Calculated properties

Y3N in R-3, no. 148
functional: r²SCAN
volumetric mass density: 4.77 g/cm^3
energy above the lowest-energy combination of other phases: 71 meV per atom
atomisation energy per atom: 5.20 eV atom⁻¹
DOS(EF): 0.35 per eV per atom

Ba3ScInN4 in Pnna
functional: r2SCAN+rVV10
volumetric mass density: 5.79 g/cm^3
energy above the lowest-energy combination of other phases: 125 meV per atom
atomisation energy per atom: 4.57 eV atom⁻¹